First-principles data

AgIn6Sn (P4/mmm)
functional: r2SCAN meta-GGA
remark: doubtful
DOS within ~0.2 eV of EF: 0.447 states/eV per atom

Heusler Ni2CuSn, -2% biaxial strain parallel to (111)
functional: DFT-LDA
DOS within ~0.2 eV of EF: 0.490 states/eV per atom
Fermi velocity averaged over the Fermi surface: 6.664 10⁵ m/s
energy relative to the unstrained structure: 11.19 meV per atom
mean biaxial stress (tension positive): -7.239 GPa